First-principles data

Q: What does HSEsol give for LiLa2TaO6 [P21/c]?
A: The net spin moment is 0.0 Bohr magnetons per atom.

Q: What does r²SCAN+U give for PdV2O6 [C2/c]?
A: The V/N is 14 Å³/atom.

Q: What does r²SCAN+U give for Cu5FeO8 [P-1]?
A: The compression modulus is 121 GPa.

Task: estimate the r2SCAN result for Li2Mg2Ag5(10-1) [P-1].
Answer: surface formation energy 0.9 J/m^2

Q: What does r²SCAN+rVV10 give for ScHfSb [P4/nmm]?
A: The V/N is 23 Å³/atom.

Q: What does r²SCAN+rVV10 give for Dy2AgO4 [Cmce]?
A: The E_form is -2.9 eV/atom.

Q: What does HSE06 give for Ba6Zn7F26 [C2/m]?
A: The calculated band gap Eg is 7.0 eV.

Task: estimate the r2SCAN result for the (110) surface plane of tennantite (Cu12As4S13).
Answer: r2SCAN E_ads(H2O, molecular) -0.53 eV

Q: What does r²SCAN+rVV10 give for CdBiSb [C2/m]?
A: The elongation ratio of the Wulff shape is 1.15, the flatness of the Wulff construction is 1.044, the Wulff area fraction of the main facet family is 36 %, the area-averaged γ of the equilibrium crystal shape (ECS) is 0.36 J/m^2 and the energy of formation of a 5 nm nanocrystal is 0.192 eV/atom.

Q: What does r2SCAN give for PtCu2Zn [P4/mmm]?
A: The r.m.s. velocity on the Fermi surface is 10.68 10⁵ m/s, the plasma energy along the a direction is 7.36 eV, the b-axis plasma frequency is 7.36 eV and the ωp,c is 4.89 eV.

Task: estimate the r²SCAN+rVV10 result for 1T-rhodium ditelluride.
Answer: G 22 GPa and tensile modulus 59 GPa

Task: estimate the r²SCAN+U result for K2Ni3F8 [C2/m].
Answer: ρ 3.50 g cm⁻³ and formation energy with respect to competing phases 59 meV atom⁻¹